{"compound": "reaction intermediate for Hf–O bond cleavage by F⁻ in Hf(OH)3-OHf(OH)3 (HfO2 cluster model) in aqueous solution", "system": "4 further explicit waters, etchant at 1 mol/L, a path on which the metal first binds the new group; at this point: with the bond whole and a new group other than water on the metal", "method": "B3LYP-D4/C-PCM", "Hf–O distance to the leaving group [Å]": 2.183, "new Hf–F bond length [Å]": 2.028, "angle subtended at the central atom by the added group and the leaving group [degrees]": 92}
{"compound": "fifth transition state in the aqueous cleavage of the Hf-O bond of Hf(OH)3-OHf(OH)3 (a cluster model of HfO2) by H3PO4", "system": "2 further explicit waters, etchant at 1 mol/L, a path on which the metal first binds the new group; at this point: Hf-O breaks", "method": "B3LYP-D4/C-PCM", "Hf–O distance to the leaving group [Å]": 3.235, "unsigned wavenumber of the imaginary mode [cm^-1]": 94}